DFT results

Task: estimate the r2SCAN result for orthorhombic La4Ir3Zn (#25) (uniaxial strain ∥ [100]: +4.5%, transverse dimensions constant).
Answer: average nearest-neighbor distance 2.863 Å, shortest La–neighbor distance in the first coordination shell 2.814 Å and longest La–X distance (X = first-shell neighbor) 3.459 Å

Q: What does HSE06 give for pyrite PtN2 (+1.6% (001) biaxial strain, out-of-plane dimension fixed)?
A: The average nearest-neighbor distance is 1.636 Å, the shortest Pt–neighbor distance in the first coordination shell is 2.072 Å and the longest Pt–X distance (X = first-shell neighbor) is 2.098 Å.

Q: What does PBEsol give for tetragonal SrMgLiSi2 (#131) (keeping the SrMgZnSi2 lattice)?
A: The average nearest-neighbor distance is 2.646 Å and the average of the 4 shortest interatomic distances from the Li site is 2.658 Å.

Q: What does r2SCAN give for LuTaO4 (Cmc21) (on the lattice of LaTaO4)?
A: The average nearest-neighbor distance is 2.009 Å and the average of the 9 shortest interatomic distances from the Lu site is 2.605 Å.

Q: What does r2SCAN give for Mg3Zn5S6Se2 (P3m1) (on the lattice of Cd3Zn5S6Se2)?
A: The average nearest-neighbor distance is 2.415 Å and the average of the 4 shortest interatomic distances from the Mg site is 2.493 Å.

Task: estimate the PBEsol result for orthorhombic TiCrAs2 (#26) (keeping the TiMoAs2 lattice).
Answer: average nearest-neighbor distance 2.470 Å and average of the 6 shortest interatomic distances from the Cr site 2.516 Å

Task: estimate the HSE06 result for CsRbK4Cl6 (C2/m) (on the lattice of CsRbK4Br6).
Answer: average nearest-neighbor distance 3.362 Å and average of the 6 shortest interatomic distances from the Cl site 3.420 Å

Task: estimate the r2SCAN result for Y3TlC (Pm-3m) (on the lattice of Sc3TlC).
Answer: average nearest-neighbor distance 2.460 Å and average of the 2 shortest interatomic distances from the Y site 2.272 Å

Q: What does HSE06 give for monoclinic KScSiSe2S2 (#4) (keeping the KYSiSe2S2 lattice)?
A: The average nearest-neighbor distance is 2.395 Å and the average of the 7 shortest interatomic distances from the Sc site is 2.812 Å.

Q: What does PBEsol give for PdPtBi2O8 (P2/m) (+1% biaxial strain in the (100) plane, other dimensions held)?
A: The average nearest-neighbor distance is 2.036 Å, the shortest O–neighbor distance in the first coordination shell is 1.971 Å and the longest O–X distance (X = first-shell neighbor) is 2.388 Å.

Task: estimate the HSE06 result for tetragonal HfOSe (#129) (-2.25% (110) biaxial strain, out-of-plane dimension fixed).
Answer: average nearest-neighbor distance 2.362 Å, shortest Se–neighbor distance in the first coordination shell 2.771 Å and longest Se–X distance (X = first-shell neighbor) 3.050 Å

Q: What does PBEsol give for tetragonal CeSc2In3 (#123) (keeping the CeY2In3 lattice)?
A: The average nearest-neighbor distance is 3.223 Å and the average of the 12 shortest interatomic distances from the Sc site is 3.264 Å.